| compound | system | theory | remark | segregation energy from a substitutional site in bulk Al3Sc (negative if bound) (most stable site) [eV] |
|---|---|---|---|---|
| Cu substituting for Al at the Σ5 (310)[001] symmetric tilt grain boundary in L12 Al3Sc | one solute atom per 1.06 nm² | PBEsol | not checked against measurements | -0.65 |